Crystal, Space group, Theory, Result
Sc2Sn3Bi, I41/amd, r²SCAN, G-modulus 31.2 GPa; modulus of elasticity in tension 80.8 GPa; Poisson's ratio σ 0.30; density ρ 7.34 g/cc; bulk modulus under hydrostatic loading 64.8 GPa; universal anisotropy index (5G_V/GR + KV/KR − 6) 0.51
Ag₂CaS₂, "P-3m1, No. 164", r²SCAN, mn* parallel to the (001) plane 0.24 m_e; me* along c 0.19 m_e
MoSn₂Ba₃O₉, "C2/m, No. 12", r2SCAN+U, elastic tensor component C44 101 GPa; elastic tensor component C55 101 GPa; elastic tensor component C66 91.4 GPa; elastic tensor component C15 -4.5 GPa; elastic tensor component C25 3.6 GPa; elastic tensor component C35 8.2 GPa
NbTeBr₃, "P2/c, No. 13", HSE, calculated E_gap 1.54 eV
Ca₂TlNaO₄, "Imma, No. 74", r²SCAN, conduction-band density-of-states effective mass 0.34 m_e; effective density of states in the conduction band at room temperature 5e+18 per cm³; CB1–CB2 separation 1.51 eV; effective mass of holes 1.4 m_e; effective hole mass for density of states calculations 2.4 m_e; valence band effective density of states Nv at room temperature 9.1e+19 per cm³
La3RhPdPtSn3, P-6, r²SCAN, Vzz at the La nucleus 6.03 ×10²¹ V/m²; electric field gradient asymmetry η at the lanthanum nucleus 0.75; La quadrupolar coupling constant CQ (absolute value) 30.0 MHz; highest-frequency La NQR line 6.05 MHz; Vzz at the Rh nucleus 2.88 ×10²¹ V/m²; electric field gradient asymmetry η at the rhodium nucleus 0.00
HgAg₂SI₂, "Cmc2₁, No. 36", r2SCAN+rVV10, heat of formation -0.26 eV atom⁻¹
Gd3(BO3)2F3, C2/c, r²SCAN, O 2p PDOS per atom integrated over occupied states 4.9; VBM-referenced center of mass of the occupied O 2p partial DOS -2.52 eV; F 2p PDOS per atom integrated over occupied states 5.6; VBM-referenced center of mass of the occupied F 2p partial DOS -3.21 eV
Co7Ni5, Pmm2, r²SCAN, heat of formation 0.01 eV atom⁻¹
Cr₄CuTlSe₈, "F-43m, No. 216", r²SCAN, local magnetic moment on Cu -0.09 Bohr magnetons; local magnetic moment on Cr 2.94 Bohr magnetons
Y₂PrTl₃Te₆, "C2/m, No. 12", r2SCAN+rVV10, average electron effective mass 0.62 m_e
PtIrP, "P2₁/c, No. 14", r²SCAN, interband ε2 at 0.5 eV 49; interband ε2 at 0.75 eV 33; interband ε2 at 1 eV 31; interband ε2 at 1.25 eV 39; interband ε2 at 1.5 eV 37; interband ε2 at 2 eV 31
TaOSCl7, Pnma, r2SCAN+rVV10, cohesive energy with SOC 3.55 eV atom⁻¹
Al₃PtLa₂, "P6₃/mmc, No. 194", r²SCAN, unscreened Drude plasma frequency ħω_p 3.44 eV; minimum unscreened plasma energy over polarizations 3.09 eV; lowest volume plasmon energy Ep 12.75 eV; solar absorptance of an opaque sample 41 %; daylight transmission at 10 nm thickness 18 %; spectral width of the indefinite-permittivity range 0.00 eV
C10H8Cl2N2S2Si, P-1, r2SCAN+rVV10, NN H–C separation 1.08 angstrom; NN N–C separation 1.34 angstrom; NN C–S separation 1.73 angstrom; NN N–Si separation 1.94 angstrom; NN Si–Cl separation 2.18 angstrom
CrYTeO₆, "P-31c, No. 163", GW (G0W0@r2SCAN), calculated E_gap 4.20 eV